Bi replacing Ca in CaZnO2 (#62) (1 of 8 replaced) was studied in DFT (r2SCAN), where its substitutional energy equals 6.7 eV. Within DFT (r2SCAN), Ti9Al3C2N (P-3m1) is found to have a formation energy of -0.8 eV per atom. VCo3Ga2 (110) (#123) (thickness t = 5.7 Å) was studied in AM05 (remark: doubtful: it includes the strain energy of another functional's geometry), where its γ_surf equals 2.3 J/m². Within DFT (PBEsol), Hf5Ru4Zn (110) (#123) (thickness t = 9.1 Å) is found to have a γ_surf of 2.3 J/m². The (11-20) surface of ScCu4P2 (R-3m) (9.8 Å film) was studied in DFT (PBEsol), where its density of electronic states g(E) within roughly 0.2 eV on either side of the Fermi level equals 0.304 states/eV per atom. Sr2Pt4Si3 (100) (#119) (thickness t = 6.2 Å) was studied in HSEsol, where its computed electronic band gap equals 0.0 eV. A neutral S vacancy (site 2 of 4) in CdZn5S4Te2 (P3m1) (36-atom cell) was studied in DFT (PBEsol), where its computed energy gap between occupied and unoccupied states equals 0.113 eV. Ag replacing Zn (site 6 of 6) in zinc(II) oxide (#156) (16.7% Ag doping) was studied in DFT (r2SCAN), where its total magnetization of the cell equals 1 Bohr magnetons and its maximum site-projected spin moment equals 0.562 Bohr magnetons. Within HISS, the (110) surface of NbVRu2 (P4/mmm) (4.1 Å film) is found to have a work function Φ of 4.5 eV. Within DFT (PBEsol), Zr substituting for Mg in MgAl2O4 (Cmcm) (1 in 6) (remark: doubtful) is found to have a total magnetization of the cell of 0.292 Bohr magnetons and a maximum site-projected spin moment of 0.124 Bohr magnetons. Within MACE-MPA-0 (machine-learned potential), Hf replacing Lu in hexagonal lutetium trihydride (1 of 6 replaced) is found to have a substitutional energy of 0.9 eV. Cs2TlSb (100) (#44) (thickness t = 13.8 Å) was studied in HLE16, where its ionization potential (IP) equals 2.2 eV. Within DFT (PBEsol), ReSeTe (#216) is found to have a formation energy of -0.3 eV per atom. Pd substituting for Ge in L12 Ni3Ge (Pm-3m) (1 in 8) was studied in DFT-LDA (remark: doubtful: it includes the strain energy of another functional's geometry), where its substitutional energy equals 2.3 eV. Y4PdAg2Ga (#166) was studied in DFT (r2SCAN), where its formation energy equals -0.6 eV per atom. Within hybrid DFT (HSE06), KBPO4F (#9) is found to have a lattice parameter a of 4.341 Å, a cell length b of 7.926 Å and a cell length c of 12.33 Å.